First-principles data

formula; symmetry; functional; atomic volume [Å^3/atom]
Ti2TaSn; Cmcm, #63; optB88-vdW; 18.0